Calculations on monoclinic C2Br6Zn [P21/c] (2 GPa) with r2SCAN+D3(BJ) yield an electron effective mass of 0.93 m₀.
With SOGGA, we obtain for orthorhombic In2Ga3As2Bi3 [Imm2] (-0.75% (001) biaxial strain) a DOS near EF (about ±0.2 eV) of 0.117 states/eV per atom.
With WC, we obtain for tetragonal FeCrTa2 [P42/mmc] (remark: doubtful: it includes the strain energy of another functional's geometry) a total energy with respect to the Fm-3m-ordered phase of 10.52 meV per atom.
Calculations on orthorhombic CrGeO3 [Pmma] (ferromagnetic) with rVV10 yield a mass density of 4.607 g/cc and a mean nearest-neighbor separation of 1.858 Å.